Calculated properties

CoCu (P4/mmm); PBEsol; density of electronic states g(E) within roughly 0.4 eV on either side of the Fermi level: 1.099 states/eV per atom; spin polarization near the Fermi level: -68.71 %; highest spin moment of any atom: 1.625 μ_B; energy difference ΔE with respect to the R-3m ordered configuration: 39.95 meV atom⁻¹
MgZnGeO4 (Imma), under uniaxial strain of -2% in the [100] direction; rigid-ion Morse (force field); strain-induced change in total energy: 3.695 meV atom⁻¹; uniaxial stress σ (positive in tension): -5.797 GPa